First-principles data

Formula & Symmetry & System & Theory & Remark & Result \\
\hline
IrSi & Pnma & dissolved Au, rich limits set by the pure elements or spontaneous vacancies, ignoring other compounds & PBEsol on r2SCAN geometries & the same calculation in r2SCAN missed its lab check; this route is in doubt & equilibrium activation energy for diffusion by the Ir vacancy mechanism, relative to its most stable site (Ir-rich limit) 4.96 eV; Si-rich equilibrium activation enthalpy of diffusion via V_Ir, with its most stable site as the zero of energy 3.51 eV \\
tetragonal IrO$_2$ & P4$_2$/mnm, no. 136 & Os solute, chemical potentials bounded by the elemental phases or spontaneous vacancy formation, competing compounds not considered & optB86b-vdW on r2SCAN geometries & the same calculation in r2SCAN missed its lab check & equilibrium activation energy for diffusion by the Ir vacancy mechanism, relative to its most stable site (Ir-rich limit) 7.59 eV; O-rich equilibrium activation enthalpy of diffusion via V_Ir, with its most stable site as the zero of energy 4.75 eV \\